Ca2NCl (space group P63/mmc), (11-20) surface, 7.2 Å film / DFT-PBEsol / surface energy σ: 0.95 J m⁻²